Simulation summary

1. bare NiAl(110), surface Al atom (bonded to 6 Ni and 3 Al, and to Cl of the adsorbate; 0.1 Å above the adsorbate-free surface's top heavy atom; one of 4 alike) beside intact adsorbed ZrCl4, coverage 1.08 per nm²: r²SCAN ΔSCF on r²SCAN+rVV10 geometries (remark: its lab check passed, but had no case like this) aluminum 2p3/2 core-electron binding energy shift (ΔCEBE) from the same level in the substrate 0.36 eV, initial-state Al 2p3/2 chemical shift referenced to the substrate signal 0.51 eV, final-state (screening) contribution to the Al 2p3/2 binding energy shift from the substrate line -0.15 eV
2. clean α-Al2O3(0001), surface Al atom (bonded to 6 O; 0.7 Å below the adsorbate-free surface's top heavy atom) beside the adsorbed product of the step SiMe3Cl → SiMe3* + Cl*, surface coverage 0.73 nm⁻²: PBEsol ΔSCF on r²SCAN+rVV10 geometries (remark: its lab check passed, but had no case like this; the product may have lower forms) aluminum 2p3/2 core-electron binding energy shift (ΔCEBE) from the same level in the substrate 0.04 eV
3. bare AlN(10-10) surface, surface Al atom (bonded to 3 N, and to Cl of the adsorbate; level with the adsorbate-free surface's top heavy atom) beside intact adsorbed MoO2Cl2, surface coverage 1.08 nm⁻²: r²SCAN ΔSCF on r²SCAN+rVV10 geometries (remark: its lab check passed, but had no case like this; partly dissociated, with a bond stretched by over 18%; at best metastable, as a reacted form is lower) aluminum 2p3/2 core-electron binding energy shift (ΔCEBE) from the same level in the substrate 1.28 eV, initial-state Al 2p3/2 chemical shift referenced to the substrate signal 1.18 eV, final-state (screening) contribution to the Al 2p3/2 binding energy shift from the substrate line 0.10 eV
4. bare RuAl(110) surface, Al atom (bonded to C and 2 Cl, and to 2 Ru and Al of the surface) of intact adsorbed AlMeCl2, surface coverage 1.00 nm⁻²: RPBE ΔSCF on r²SCAN+rVV10 geometries (remark: its lab check passed, but had no case like this; at best metastable, as a reacted form is lower) aluminum 2p3/2 core-electron binding energy shift (ΔCEBE) from the same level in the substrate 1.51 eV